DFT results

KGaSb4 in Pnma by DFT-HSE06 → calculated lowest direct bandgap 0.76 eV
AlPt5Mn2 in Pbam by DFT-r2SCAN → D_calc 15.62 g/cm3, E_hull (compound itself excluded from the hull) -13 meV atom⁻¹, cohesive energy of the solid 5.56 eV per atom, Fermi-level density of states 0.31 per eV per atom